* freestanding (101)-oriented HfO2 thin film 8 cation layers thick, cut from the ferroelectric orthorhombic Pca2_1 phase, polar axis c, at -1.5% biaxial strain, bare: r2SCAN+rVV10 (remark: not checked against measurements; it may have no barrier to the lower form; only metastable) ECN of cation layer 7 from the P+ surface 6.2, ECN of cation layer 8 from the P+ surface 5.0
* a free-standing (110) film of 8 cation layers cut from cubic (Fm-3m) ZrO2, with 3 H2O taken up on each face per 36 Å² cell: r2SCAN+rVV10 (remark: not checked against measurements; the film left that phase as it relaxed, and what it became depends on the search; some molecules are loosely bound and turn easily; sensitive to the arrangement of H) CN_eff (cation layer 7 from the higher-E_vac side) 6.6, CN_eff (cation layer 8 from the higher-E_vac side) 6.7